{"compound": "TiMnTe4", "space_group": "C2/m", "system": "+1.6% biaxial strain in the (100) plane, other dimensions held", "method": "rev-vdW-DF2", "net moment [μB/atom]": 0.5}
{"compound": "WFe2Ni", "space_group": "P4/mmm", "system": "-0.8% (001) biaxial strain", "method": "r2SCAN meta-GGA", "net moment [μB/atom]": 0.5}
{"compound": "TiCu7", "space_group": "Fm-3m", "method": "optB86b-vdW", "net moment [μB/atom]": 0.1}
{"compound": "MoTiSe4", "space_group": "C2/m", "system": "in the HfTiSe4 lattice", "method": "r2SCAN+rVV10", "net moment [μB/atom]": 0.3}